amorphous SiO₂ surface bearing 4.1 OH groups per nm², reaction O-H* + Si(OH)(OtBu)3 → O-Si(OH)(OtBu)2* + tBuOH (Si(OH)(OtBu)3 = tris(tert-butoxy)(hydroxy)silane), 1.45 nm² cell, gas at 10 Pa; transition-state theory on r2SCAN+rVV10 (remark: this method missed its lab check on sticking probabilities; one patch of a glass that a learned potential made; the slab has a lower form; with estimated vibrations); log10 of the prefactor of the reaction from the adsorbed state in s⁻¹ at 250 °C 11.3; log k (base 10, k in s⁻¹) for the surface reaction from the adsorbed state at 250 °C -1.7
gaseous MoCl2I, name: dichloroiodomolybdenum; binary-encounter-Bethe (BEB) theory on Hartree-Fock orbitals with an ωB97M-V threshold (remark: not checked against measurements; Hartree-Fock's electronic state may differ from DFT's); electron-impact ionisation rate coefficient for Maxwellian electrons at kT = 2 eV 4.2e-16 m³/s; electron-impact ionisation rate coefficient for Maxwellian electrons at kT = 3 eV 3.5e-15 m³/s; electron-impact ionisation rate coefficient for Maxwellian electrons at kT = 5 eV 2.3e-14 m³/s; electron-impact ionisation rate coefficient for Maxwellian electrons at kT = 10 eV 1.1e-13 m³/s
4H-SiC [P63mc], Al on Si's site next to interstitial C, 4H polytype, charge +1, Cs symmetry, local vibrational mode: the only one, mainly a stretch of C-C; PBEsol at r2SCAN's lattice; harm. freq. 1789 cm-1
a-HfO₂/a-InGa₃Zn₂O₈ stack, O atom (bonded to 1 Ga at 1.85 Å, 1 Zn at 1.85 Å and 1 In at 2.08 Å; 6.3 Å into the amorphous InGa3Zn2O8 from the interface) in a stack; r2SCAN ΔSCF on HSE06 geometries (remark: atoms' shifts narrowly missed their lab check; one small model of the interface); O 1s core-level shift with respect to the mean binding energy in the a-InGa₃Zn₂O₈ interior 0.06 eV
BN [F-43m], interstitial Co, with the pure elements as reservoirs; r2SCAN with HSE06 band edges (remark: a lower state may be missing; not checked against measurements); energy of defect formation with the Fermi level at the gap centre 12.50 eV; stable charge state q at midgap EF 1 e
Si(100)-(2×1), with one H on each dimer atom, etch step (*Si)2SiF2 + HF(g) + H2O(g) → (*Si)SiF3 + *SiH + H2O(g) (HF breaking the Si-Si back bond, with H2O as the proton's relay; once the site has reacted with 1 HF), 1.18 nm² cell; HSE06-D3(BJ)//r2SCAN+rVV10 (remark: r2SCAN+rVV10 missed its lab check on barriers); forward activation barrier starting from the adsorbed reactant 1.41 eV; ETS relative to the separated reactants 0.68 eV; transition-state energy relative to the adsorbed products 1.83 eV
hydroxylated monoclinic ZrO2(-111), with 4.5 bridging OH per nm², band of the bend of OH bonded to two Zr (the higher in wavenumber of 2 such; 2 modes per cell) at the reacting site after the step O-H* + HfCl4 → O-HfCl3* + HCl, 1.3 nm² cell; DFT (PBEsol) (remark: not checked against measurements; the product may have lower forms; rough, from few k-points); in-plane IR intensity per cell (x + y) 150 km/mol
second intermediate in the aqueous cleavage of the Sn-O bond of Sn(OH)3-OSn(OH)2CH3 (a cluster model of a tin-oxo resist) by H2O2 (keeping its O-O bond), 3 further explicit waters, etchant at 1 mol/L, a path on which the metal first binds the new group; at this point: with the bond whole and a new group other than water on the metal; ωB97M-V/SMD//B3LYP-D4; Sn-O Wiberg bond order (bond to the leaving group) 0.31; central Sn atomic charge (IAO) 1.92 e; IAO charge on the leaving O -0.84 e
A-lanthanum oxide, oxygen divacancy, charge -3, spin 3/2, on the O site with 4 La at a mean 2.39 Å and the O site with 4 La at a mean 2.39 Å, about C2h symmetry, nucleus: O with 6 La at 2.66 to 2.77 Å, 2.77 Å from the atom with the most spin, mean of 2 alike; PBEsol on HSE06 geometries (remark: the ground state is unsure); ¹⁷O isotropic hyperfine coupling constant -1.11 MHz; ¹⁷O axial hyperfine parameter b with A∥ = a + 2b -0.30 MHz; ¹⁷O CQ 0.48 MHz; Voronoi spin population of the atom 0.021 electrons
dissociative electron ionisation of isolated Pt(OAc)₂ (products: Pt(OAc), rearranged OAc⁺, 2 e⁻); B2GP-PLYP-D3(BJ)//ωB97X-D3(BJ) (remark: not checked against measurements); thermochemical reaction threshold ΔE(0 K) 12.42 eV
O at an interstitial site in amorphous In-Ga oxide (In:Ga = 3:1 at. ratio), at a site where it rests at charge 0 as a peroxide ion, with O bonded to In at 2.13 Å, In at 2.32 Å, In at 2.38 Å, and O bonded to In at 2.14 Å, In at 2.15 Å; HSE06 (relaxed in HSE06) (remark: a learned potential made the glass; not checked against measurements, and a related check on crystals missed; the RPA puts such levels lower in energy; one site in one model; includes a lasting rearrangement of the glass); (0/2-) level's depth below the conduction band minimum 0.90 eV
aqueous cleavage of the Si-O bond of Si(OH)2F-OSiH3 (a cluster model of SiO2) by water (helped by acetic acid), 3 further explicit waters, etchant at 1 mol/L, associative path; ωB97M-V/C-PCM//B3LYP-D4 (remark: this method missed its lab check); TS4 Gibbs energy ΔG referenced to the separate reactants at 25 °C (Si–O bond rupture) 56.3 kJ mol⁻¹; ΔG of the product complex vs. separated reactants (25 °C) 29.4 kJ mol⁻¹
bare Ru(0001) versus amorphous HfO2 with 6.7 OH per nm², initial uptake of tetrakis(dimethylamido)hafnium after the inhibitor methoxytrimethylsilane (100 Pa; a layer with a one-molecule gap in each cell wherever it stays), precursor at 10 Pa; transition-state theory on rev-vdW-DF2//r2SCAN+rVV10 (no better than guessing on published processes) (remark: this method missed its lab check on sticking probabilities; first steps on ideal surfaces, not a film's selectivity; one patch of a glass that a learned potential made; this approach missed its lab check on selectivity; uptake on HfO2 is rough; uptake on Ru(0001) is rough); log10 of the uptake selectivity for Ru(0001) over HfO₂ (ratio of rates) at 150 °C -1.4; log10 of the uptake selectivity for Ru(0001) over HfO₂ (ratio of rates) at 250 °C -3.2; log10 of the uptake selectivity for Ru(0001) over HfO₂ (ratio of rates) at 350 °C -4.2
clean (100) surface of TiN, MoO2Cl2 adsorbed on a full inhibitor layer of pyrrole (bound by pyrrole → C4H4N* + ½ H2; 3.9 per nm²), less one molecule per cell,, 1.78 nm² cell; transition-state theory on r2SCAN+rVV10 (remark: not checked against measurements; with estimated vibrations); log10 of the frequency factor for molecular desorption in s⁻¹ at 400 °C 19.1
otherwise H-covered Ge(110), reaction Sb(CH3)3(g) → Sb(CH3)2* + CH3* (dissociative adsorption) at two bonded surface atoms (bare Ge and bare Ge), 1.36 nm² cell; HSE06-D3(BJ)//r2SCAN+rVV10 (remark: r2SCAN+rVV10 missed its lab check on barriers; a higher saddle may lie on the way); surface reaction barrier from the adsorbed reactant, E_act 1.68 eV; TS energy vs. separated reactants 0.24 eV; barrier for the reverse reaction 2.70 eV
the gas-phase dissociative ionization e⁻ + SnH → Sn + H⁺ + 2 e⁻; B2GP-PLYP-D3(BJ)//ωB97X-D3(BJ) (remark: not checked against measurements; an atom's spin-orbit lowering may be too small); thermochemical reaction threshold ΔE(0 K) 16.03 eV